formula  space group  system  method  result  expt.
BaBiBS$_4$  No. 11  -  r2SCAN+rVV10  calculated density 5.11 g/cm^3; formation energy with respect to competing phases 51 meV per atom; cohesive energy E$_c$ 4.41 eV/atom  -
Cs$_2$Mn$_4$Sb$_3$H  No. 38  -  r2SCAN+rVV10  calculated density 4.80 g/cm^3; formation energy with respect to competing phases 88 meV per atom; cohesive energy E$_c$ 2.91 eV/atom  -
K$_2$TeI$_6$  No. 14  -  r2SCAN+rVV10  calculated density 4.34 g/cm^3; formation energy with respect to competing phases -34 meV per atom; cohesive energy E$_c$ 2.31 eV/atom  -
GaHfS3  P-3m1  -  r2SCAN+rVV10  calculated density 5.18 g/cm^3; formation energy with respect to competing phases 1 meV per atom; cohesive energy E$_c$ 5.18 eV/atom  -
Ru$_2$Ir$_3$Be$_4$Si  No. 166  -  r²SCAN  calculated density 12.59 g/cm^3; cohesive energy E$_c$ 5.95 eV/atom; density of states at the Fermi level 0.62 per eV per atom  -
ZrB$_{12}$  No. 225  -  PBE  calculated density 3.62 g/cm^3; formation energy with respect to competing phases 15 meV per atom; cohesive energy E$_c$ 6.46 eV/atom; density of states at the Fermi level 0.10 per eV per atom  density 3.63 g/cm³ (D2f (UB12 type), X-ray density)
UCo2Si2  I4/mmm  no spin  r²SCAN  calculated density 9.76 g/cm^3; cohesive energy E$_c$ 5.33 eV/atom; density of states at the Fermi level 1.132 per eV per atom  -
La$_2$Y$_4$O$_9$  No. 12  -  PBE  calculated density 5.73 g/cm^3; cohesive energy E$_c$ 7.03 eV/atom  -
B2 NiAl  -  -  PBEsol  calculated density 6.07 g/cm^3; density of states at the Fermi level 0.40 per eV per atom  density 5.9 g/cm³ (B2)
Th7Fe3  P63mc  -  r²SCAN  calculated density 11.77 g/cm^3; formation energy with respect to competing phases 74 meV per atom; cohesive energy E$_c$ 5.48 eV/atom; density of states at the Fermi level 1.03 per eV per atom  -
LuAgOSe  No. 59  -  r2SCAN+D4  calculated density 8.04 g/cm^3  -
B$_2$O$_3$  No. 37  -  r²SCAN  calculated density 2.04 g/cm^3; formation energy with respect to competing phases 45 meV per atom; cohesive energy E$_c$ 6.68 eV/atom  B2O3 (amorphous): density 1.81 g/cm³ (quenched glass); B2O3 (phase not stated): cohesive energy 6.467 eV per atom (heats of formation)
MgScO$_2$Cl  No. 10  -  r2SCAN+U  calculated density 3.31 g/cm^3  -
CsAlAsBr7  P3m1  -  r2SCAN+rVV10  calculated density 3.83 g/cm^3; formation energy with respect to competing phases 37 meV per atom; cohesive energy E$_c$ 2.93 eV/atom  -
Fe2TiSb  Fm-3m  -  PBE  calculated density 8.40 g/cm^3; formation energy with respect to competing phases 18 meV per atom; cohesive energy E$_c$ 4.70 eV/atom; density of states at the Fermi level 0.34 per eV per atom  -
LuAuSi  No. 187  -  r²SCAN  calculated density 11.66 g/cm^3; cohesive energy E$_c$ 4.96 eV/atom; density of states at the Fermi level 0.14 per eV per atom  -
YFeSi  No. 129  -  PBEsol  calculated density 5.59 g/cm^3; density of states at the Fermi level 0.93 per eV per atom  -
CsMgFeTe3  Cmcm  -  r2SCAN+rVV10  calculated density 4.88 g/cm^3; formation energy with respect to competing phases 65 meV per atom; cohesive energy E$_c$ 3.25 eV/atom  -
Na$_2$AgFe$_3$O$_6$  No. 166  -  r2SCAN+U  calculated density 5.14 g/cm^3; formation energy with respect to competing phases -1 meV per atom  -
NiPd$_3$S$_4$  No. 84  -  r²SCAN  calculated density 6.28 g/cm^3; formation energy with respect to competing phases -16 meV per atom; cohesive energy E$_c$ 4.08 eV/atom  -
Chevrel-phase SnMo$_6$S$_8$  -  -  PBEsol  calculated density 5.88 g/cm^3; density of states at the Fermi level 0.54 per eV per atom  -
KNb2O3N  Pm  no spin  r2SCAN+rVV10  calculated density 4.44 g/cm^3; cohesive energy E$_c$ 6.12 eV/atom  -
DyNi4B  P6/mmm  -  PBE  calculated density 9.07 g/cm^3; formation energy with respect to competing phases -34 meV per atom; density of states at the Fermi level 0.40 per eV per atom  -
Si(CN$_2$)$_2$  No. 224  -  PBE  calculated density 1.20 g/cm^3; formation energy with respect to competing phases 191 meV per atom; cohesive energy E$_c$ 6.08 eV/atom  -